r2SCAN meta-GGA gives the strontium molybdenum oxide SrMoO4 (I4_1/amd, tetragonal) a G of 23 GPa and a modulus of elasticity in tension of 61 GPa. In experiments on SrMoO4 (I41/a), the shear modulus is 36.37 GPa (298 K, Hill average from single-crystal elastic constants, ultrasonic pulse) and the Young's modulus is 87 GPa.
r2SCAN meta-GGA gives the iron chromium sulfide FeCr3S6 (R3, rhombohedral) a volume of 19 A^3/atom.
HSE06 hybrid DFT gives the lithium rhenium manganese hydride LiReMn2H6 (Fm-3m, cubic) a HSE06 band gap of 3.04 eV.
r2SCAN meta-GGA predicts that LuSiF7 (P2_1, monoclinic) has a calculated density of 5.18 g/cm^3, a signed distance to the hull of all other phases (positive above) of 12 meV atom⁻¹ and an E_coh of 5.53 eV/atom.
r2SCAN meta-GGA predicts that LaCoOs3B4 (P-1) has a heat of formation of -0.4 eV/atom.
r2SCAN meta-GGA gives the actinium cadmium oxide Ac2CdO4 (Fd-3m, cubic) (non-spin-polarized) a calculated bandgap energy of 2.0 eV.
GGA-PBE gives the thulium iridium platinum boride Tm2Ir3PtB4 (C2, monoclinic) a bulk elastic modulus of 190 GPa.
HSE06 hybrid DFT gives Ba2(ClO4)Cl3 (Pmn21) a calculated bandgap energy of 6.9 eV.
r2SCAN+rVV10 gives YSc2S4 (Cmcm) a net magnetic moment μ of 0.0 Bohr magnetons per atom.
HSE06 hybrid DFT gives BiAsTeS2 (P2_1/c, monoclinic) a calculated bandgap energy of 1.8 eV.
r2SCAN+rVV10 predicts that Ra2P2S6 (P21/c) has a volume of 26 A^3/atom.
PBEsol+DMFT at 600 K with a fixed double counting predicts that the calcium iron antimonide CaFe4Sb12 (Im-3, cubic) (double counting: fixed, kelvin: 600) has a magnetic-ion contribution to the states at the poorer edge of the DMFT gap (0 if there is no gap or a wide band sets it) of 0.0 %.
r2SCAN+rVV10 gives Mo5O14Cl2 (Pc, monoclinic) a volume of 15 A^3/atom.
GGA-PBE predicts that Li7Sn intermetallic (R-3m, rhombohedral) has a heat of formation of -0.2 eV/atom.
GGA-PBE predicts that Cs3Ag2Au intermetallic (Immm, orthorhombic) has a calculated bandgap energy of 1.2 eV.
PBEsol, Reuss's bound at 300 K gives the yttrium niobium oxide YNbO4 (P2/c, monoclinic) a BR (300 K, PBEsol) of 150.5 GPa.